With r2SCAN+rVV10 with HSE06 band edges, we obtain for antisite Mg on the Er sublattice (MgEr) in spinel Er2MgSe4 (remark: further charges may be stable) an emission width at 300 K (electron capture at charge 0) of 0.41 eV.
Calculations on Zr replacing La (ZrLa) in La3CuSiSe7 (space group P63) with DD-RSH-CAM yield a transition level above valence band (+1/0) of 1.79 eV and a transition level below conduction band (+1/0) of 0.69 eV.
Calculations on Sc2MgGa2 (100) (space group P4/mbm) (Ga-terminated, with Sc beneath) with DFT (r2SCAN) yield a work function of 3.90 eV.
Calculations on O replacing As (OAs) in ordered GaSb0.75As0.25 (space group P-43m) with r2SCAN+rVV10 with HSE06 band edges yield a zero phonon line (electron capture at charge +1) of 0.24 eV, a relaxation energy (electron capture at charge +1) of 0.04 eV, an emission peak if radiative (electron capture at charge +1) of 0.20 eV and an emission width at 300 K (electron capture at charge +1) of 0.10 eV.
With DD-RSH-CAM, we obtain for N replacing S (NS) in Cu2MgSiS4 (space group I-42m) (remark: further charges may be stable) a transition level above valence band (0/-1) of 1.58 eV and a transition level below conduction band (0/-1) of 2.16 eV.
Calculations on Cu2GaBSe4 (110) (space group I-4) (Se-terminated, with CuGa beneath, from the bulk band edges) with hybrid DFT (HSE06) yield an electron affinity of 3.50 eV.
Calculations on the Ge–vacancy pair (GeC–VC) in diamond (C) with hybrid DFT (HSE06) yield a transition level above valence band (+1/0) of 0.40 eV, a transition level below conduction band (+1/0) of 4.90 eV, a transition level above valence band (0/-1) of 1.93 eV, a transition level below conduction band (0/-1) of 3.38 eV, a transition level above valence band (-1/-2) of 2.76 eV and a transition level below conduction band (-1/-2) of 2.55 eV.
With r2SCAN+rVV10 with HSE06 band edges, we obtain for Ba vacancy in Ba2GeTe2Se2 (space group P21/m) (site 2e at 0.23 0.25 0.56) a transition level above valence band (-1/-2) of 0.60 eV and a transition level below conduction band (-1/-2) of 0.95 eV.
Calculations on interstitial F paired with interstitial H (F_i–H_i) in monoclinic HfO2 with DFT (r2SCAN) (remark: F_i–H_i can rearrange into a lower defect) yield a metastable transition level above valence band (0/-1) of 4.72 eV and a metastable transition level above valence band (-1/-2) of 2.54 eV.
With r2SCAN+rVV10, we obtain for the (010) surface of BaLaAlTe4 (space group P21/m) (ending in Te over BaLaAlTe2, from the bulk band edges) an ionization potential of 5.15 eV.
Calculations on La4Ti3O12 (space group R-3) with DFT (r2SCAN) yield a nearest neighbours (Ti–O) of 1.86 Å and a nearest neighbours (La–O) of 2.43 Å.
Calculations on the (011) surface of Ba2ScGaO5 (space group Imma) (ending in half a plane of Sc over O, from the bulk band edges) with DFT (r2SCAN) yield an ionization potential of 3.66 eV.
Calculations on Si on Ga's site in BaGaF5 (space group P212121) with r2SCAN with HSE06 band edges (remark: further charges may be stable) yield a transition level above valence band (+1/0) of 6.50 eV and a transition level below conduction band (+1/0) of 2.04 eV.
With DFT (r2SCAN), we obtain for the (0001) surface of Co3Sn2S2 (space group R-3m) (ending in Sn over S) a work function of 4.65 eV.
Calculations on ordered CdTe0.25Se0.25S0.5 (001) (space group I-42m) (terminated by a half-occupied layer of Cd, with TeSe beneath, from the bulk band edges) with r2SCAN+rVV10 yield an ionization potential of 5.50 eV.
Calculations on a random solid solution of GeSeTe (Te content 25%) (space group Pnma) with r2SCAN+rVV10 yield a volume of 25.0 Å³/atom.